| formula | space group | case | method | remark | result |
|---|---|---|---|---|---|
| SnYMg14 | P-6m2, hexagonal | neutral interstitial H (H_i), 32-atom cell | WC | - | near-Fermi-level density of states (DOS, window half-width ≈ 0.4 eV) 0.490 states/eV per atom |
| Sn2Au9Ca3 (001) surface | C2/m, monoclinic | 13.4 Å film | r²SCAN+SOC | - | work function φ 3.70 eV |
| AuPd2Ca4 (10-11) surface | R-3m, rhombohedral | 12.7 Å film | r²SCAN+SOC | - | near-Fermi-level density of states (DOS, window half-width ≈ 0.2 eV) 0.491 states/eV per atom |
| Ni2Pt2Fe (11-20) surface | R3m, rhombohedral | 5.3 Å film | optB88-vdW | - | near-Fermi-level density of states (DOS, window half-width ≈ 0.2 eV) 1.452 states/eV per atom; spin polarization around the Fermi energy -73.20 %; maximum local spin moment 3.119 Bohr magnetons |
| LiAgMn2TiSe6 | P312 | - | r²SCAN+rVV10 | - | net spin moment 0.73 μB per atom |
| NiCo8 | I4/mmm, tetragonal | neutral antisite Ni on the Co sublattice (NiCo) (next to 11 Co and 1 Ni), 27-atom cell, Co-rich | SevenNet-0 (machine-learned potential) | - | defect formation enthalpy ΔH_f 0.03 eV |
| Ga2Ba4O | P2_1/m, monoclinic | neutral Ga vacancy (VGa) (7-fold site), 28-atom cell, from the pure elements | LDA | doubtful: it includes the strain energy of another functional's geometry | defect formation enthalpy ΔH_f 1.69 eV |
| Ni2Co3 | R-3m, rhombohedral | - | EAM (force field) | - | compression modulus 178 GPa |